Calculated properties

Sc2InAlN4 (space group P4mm), (001) in-plane biaxial strain of +2.25%, no out-of-plane cell relaxation; SCAN; calculated E_g 0.8 eV